| Compound | Space group | Method | Mean electron mass [m_e] |
|---|---|---|---|
| cubic Pb₂AlTaO₆ | #225 | DFT (LDA) | 0.26 |